Computed values

Formula & Symmetry & Case & Theory & Remark & Result \\
\hline
CsCl-type CaTl & Pm-3m & +2.25% [001]/[110] shear strain & PBE+D3(BJ) & - & electronic density of states near the Fermi level (within about 0.2 eV) 0.484 states/eV per atom; average electron speed at the Fermi level 9.298 10⁵ m/s; strain energy 1.550 meV/atom; shear stress 0.768 GPa \\
Ga4As & P-43m & - & LDA & - & electronic density of states near the Fermi level (within about 0.2 eV) 0.360 states/eV per atom \\
TaCrN2 & P-6m2 & - & PBE & not the ground state & electronic density of states near the Fermi level (within about 0.2 eV) 0.624 states/eV per atom; average electron speed at the Fermi level 1.981 10⁵ m/s; spin polarization near E_F 72.08 %; maximum local spin moment 0.812 Bohr magnetons \\
ScZn3C2 & P6/mmm & - & r²SCAN+rVV10 & doubtful & electronic density of states near the Fermi level (within about 0.2 eV) 0.394 states/eV per atom \\
ZrAl3-type Pd3Mg & - & - & r2SCAN & - & electronic density of states near the Fermi level (within about 0.2 eV) 0.804 states/eV per atom \\
MoN & P6_3/mmc & +1.6% (0001) biaxial strain, out-of-plane dimension fixed & r2SCAN & - & electronic density of states near the Fermi level (within about 0.2 eV) 0.382 states/eV per atom; strain energy 12.97 meV/atom; ⟨σ_∥⟩ (tension positive) 12.52 GPa \\
NbTa3Si4 & Pmm2 & - & PBEsol & - & electronic density of states near the Fermi level (within about 0.2 eV) 0.374 states/eV per atom \\
VMoC2 & P4/mmm & with the lattice vectors of TaMoC2 & PBE & - & electronic density of states near the Fermi level (within about 0.2 eV) 0.683 states/eV per atom; average electron speed at the Fermi level 4.573 10⁵ m/s \\